Within DFT (PBEsol), a (010) slab of orthorhombic triiron boride (#62) (16.3 Å slab) is found to have a vacuum work function of 4.0 eV. Within MACE-MPA-0 (machine-learned potential), monoclinic GaAlTa₄Hf₆C₄ (#8) is found to have an atomic volume of 16 A^3/atom. A (101̄0) slab of hexagonal Al₃PtMg₃Ge₂ (#189) (17.5 Å slab) was studied in r²SCAN+SOC, where its mean density of states in a window of roughly ±0.2 eV centred on EF equals 0.227 states/eV per atom. A neutral v_Ge center (site 7 of 7) in orthorhombic Ge₇C (#44) (32-site supercell, μ_Ge at the Ge-rich limit) was studied in optPBE-vdW (remark: doubtful: it includes the strain energy of another functional's geometry), where its formation enthalpy equals 0.4 eV. Within r2SCAN meta-GGA, Mg4MnSTe4 (I-4) (remark: doubtful) is found to have an effective mass of electrons of 0.80 m₀. Within r2SCAN meta-GGA, a neutral Y_Rh center in monoclinic RhY₂Si₂ (#12) (30-atom supercell, referenced to the pure elements) is found to have a formation enthalpy of 3.0 eV. Within PET-OMat-S (machine-learned potential), rhombohedral Sn₄AuPd₂ (#166) is found to have an atomic volume of 23 A^3/atom. Within r²SCAN0, zircon-type ZrSiO₄ is found to have a theoretical largest energy gap near the Fermi level of 7.684 eV and a theoretical energy separation between the highest filled and lowest empty states of 7.684 eV. When it is measured, the band gap is 6.5 eV (body-centred tetragonal, approximate experimental value). A (100) slab of tetragonal NiTiGe₂ (#129) (3.7 Å slab) was studied in HSE06 hybrid DFT, where its theoretical energy band gap equals 0.0 eV. Within PET-OMat-S (machine-learned potential), a Si_P center in tetragonal GaBP₂ (#115) (1 of 16 replaced) is found to have a substitution energy E_sub of 1.0 eV. Within HSE06+D3, monoclinic ordered In₀.₅Ga₀.₅Se (#12) is found to have a theoretical Eg^dir of 1.521 eV. trigonal TlScGeCl₆ (#149) was studied in GLLB-SC, where its hole conductivity effective mass (directional harmonic mean) equals 3.503 m₀.